Calculated properties

formula  case  method  remark  Rh Bader charge (ground state) [e]  final-state Bader charge of Rh, including the core-hole charge [e]  range of initial-state Rh 3d5/2 core-level shifts among like atoms (max − min) [eV]
bare Rh(111) surface  surface Rh atom (bonded to 9 Rh, and to I of the adsorbate; level with the adsorbate-free surface's top heavy atom; one of 9 alike) beside reacted SiI4 (split into ISi (on Rh) and 3 × I (on Rh)), adsorbed at an areal density of 1.01/nm²  r2SCAN on r2SCAN+rVV10 geometries  other products may be lower  0.00  -0.11  0.06